First-principles data

rev-vdW-DF2 run on hydroxylated α-Al2O3(0001), with 15.3 bridging OH per nm², band of the symmetric C-H stretch of CH3 bonded to Si (2 modes per cell) at the reacting site after the step O-H* + O-SiMe2(NMe2)* → (O)2SiMe2* + HNMe2 (earlier: SiMe2(NMe2)2 binds at O-H and loses NMe2 as HNMe2), 1.4 nm² cell (remark: such values missed their lab check in r2SCAN+rVV10; the product may have lower forms) finished: intensity-weighted average harmonic wavenumber = 2932 1/cm
optB88-vdW on rev-vdW-DF2 geometries run on pristine NiAl(110), ordered monolayer of the alkyne C10H18 (R-C≡CH → RCC* + ½ H2, R = octyl) (remark: this kind of calculation missed its lab check) finished: surface coverage giving the lowest energy per molecule, out of 3.46 and 4.33 = 4.33 molecules/nm²